We ran PBE0-D3(BJ)//ωB97X-D3(BJ) on gaseous RuCl2Br (name: bromodichlororuthenium) (remark: not checked against measurements) and found that its first vertical ionization energy is 9.38 eV, its vertical electron affinity (VEA) is 2.92 eV, its adiabatic electron affinity Eea is 3.57 eV and its vertical photodetachment energy of the anion is 4.02 eV.

When gaseous Ge(dmamp) (name: (1-dimethylamino-2-methyl-2-propoxo)germanium) is calculated with ωB97M-V//ωB97X-D3(BJ) (remark: not checked against measurements), the first vertical ionization energy is 5.35 eV, the adiabatic ionisation energy is 5.12 eV, the adiabatic electron affinity including structural rearrangement of the anion is 0.13 eV and the vertical detachment energy of the isomerized anion is 0.84 eV.

When gaseous NbO2F (name: fluorodioxoniobium) is calculated with ωB97M-V//ωB97X-D3(BJ) (remark: not checked against measurements), the first vertical ionization energy is 11.15 eV, the adiabatic ionisation energy is 10.75 eV, the vertical electron affinity (VEA) is 2.12 eV, the adiabatic electron affinity Eea is 2.28 eV and the vertical photodetachment energy of the anion is 2.43 eV.

When gaseous Mg(iPr-amd) (name: (N,N'-diisopropylacetamidinato)magnesium) is calculated with r²SCAN-D4//ωB97X-D3(BJ) (remark: not checked against measurements), the first vertical ionization energy is 5.89 eV, the adiabatic ionisation energy is 5.75 eV, the vertical electron affinity (VEA) is 0.26 eV, the adiabatic electron affinity Eea is 0.41 eV and the vertical photodetachment energy of the anion is 0.51 eV.